- KBi (space group P21/c): r2SCAN+rVV10 nearest neighbours (Bi–Bi) 3.03 Å, nearest neighbours (K–Bi) 3.57 Å
- Rb2(OH)Br (space group P21/m): r2SCAN+rVV10 electrons per atom (filled shells, Rb 4p) 6.0, band centre from the valence band top (filled shells, Rb 4p) -9.22 eV, electrons per atom (filled shells, O 2p) 5.2, band centre from the valence band top (filled shells, O 2p) -0.94 eV, electrons per atom (filled shells, H 1s) 0.3, band centre from the valence band top (filled shells, H 1s) -3.78 eV
- CuO6Ru2 (space group P4_2/mnm, #136): r2SCAN+U volume 10 Å³/atom
- Pd4Pt (space group R-3m): r²SCAN elastic constant (C11) 299 GPa, elastic constant (C12) 158 GPa, elastic constant (C13) 147 GPa, elastic constant (C33) 301 GPa, elastic constant (C44) 49.3 GPa, elastic constant (C14) -20.8 GPa
- InLaO3 (space group P6_3cm, #185): r²SCAN distance to the next valence band 0.00 eV
- CoNi2PdSc4 (space group R-3m, #166): r²SCAN states at the Fermi level per eV per atom of its element (Sc 3d) 0.40, states at the Fermi level per eV per atom of its element (Co 3d) 0.19, states at the Fermi level per eV per atom of its element (Ni 3d) 0.39, states at the Fermi level per eV per atom of its element (Pd 4d) 0.20
- IrLaPdSn2 (space group P4/nmm, #129): r²SCAN interband ε2 (0.5 eV) 33, interband ε2 (0.75 eV) 24, interband ε2 (1 eV) 21, interband ε2 (1.25 eV) 20, interband ε2 (1.5 eV) 25, interband ε2 (2 eV) 15
- La6N3S2Se (space group C2/m, #12): r²SCAN shear modulus 49.7 GPa, Young's modulus 128 GPa, Poisson ratio 0.29, density 6.33 g/cm³, hydrostatic bulk modulus 99.8 GPa, universal anisotropy index 0.48